First-principles data

cubic Ba2CuO6Ta in Fm-3m was studied in DFT-r2SCAN, where its electric field gradient Vzz at Ba equals 0.00 ×10²¹ V/m², its electric field gradient Vzz at Cu equals 0.038 ×10²¹ V/m², its (Vxx − Vyy)/Vzz at the Cu site equals 0.00, its absolute value of the nuclear quadrupole coupling constant of copper equals 0.202 MHz, its highest nuclear quadrupole resonance frequency of copper equals 0.101 MHz and its electric field gradient Vzz at Ta equals -0.052 ×10²¹ V/m².

orthorhombic NiSi3Sr2 in Fmmm was studied in DFT-r2SCAN, where its electric field gradient Vzz at Ni equals 4.06 ×10²¹ V/m², its (Vxx − Vyy)/Vzz at the Ni site equals 0.19, its absolute value of the nuclear quadrupole coupling constant of nickel equals 15.9 MHz and its highest nuclear quadrupole resonance frequency of nickel equals 8.01 MHz.

rhombohedral AlGaGeMg in R3m was studied in DFT-r2SCAN, where its electric field gradient Vzz at Ge equals 0.31 ×10²¹ V/m², its (Vxx − Vyy)/Vzz at the Ge site equals 0.00, its absolute value of the nuclear quadrupole coupling constant of germanium equals 1.46 MHz and its highest nuclear quadrupole resonance frequency of germanium equals 0.243 MHz.

Within DFT-r2SCAN, Zr2W3Si4 in Pnma is found to have an electric field gradient Vzz at Zr of -1.64 ×10²¹ V/m², a (Vxx − Vyy)/Vzz at the Zr site of 0.57, an absolute value of the nuclear quadrupole coupling constant of zirconium of 6.97 MHz and a highest nuclear quadrupole resonance frequency of zirconium of 1.98 MHz.